Calculated properties

Compound & Symmetry & System & Functional & Remark & Specific surface energy [J/m^2] \\
\hline
FeCoSi4 (11-20) & #166 & thickness t = 5.7 Å & GGA-PBEsol & doubtful: it includes the strain energy of another functional's geometry & 1.84 \\